Computed values

Within transition-state theory on optB88-vdW//r²SCAN+rVV10, the reaction Ru(C6H6)(chd) → Ru(chd)* + C6H6* (Ru(C6H6)(chd) = (benzene)(1,3-cyclohexadiene)ruthenium) at a full inhibitor layer of aniline (bound by aniline → C6H6N* + ½ H2; 4.5 per nm²) on clean TiN(100) (in-plane cell area 1.78 nm², pressure of the gas 10 Pa) (remark: not checked against measurements; a structure isn't fully relaxed; from a constrained structure, not a true saddle; with estimated vibrations) is found to have a log10 of the forward rate constant from the adsorbed state (s⁻¹) at 250 °C of -50.4.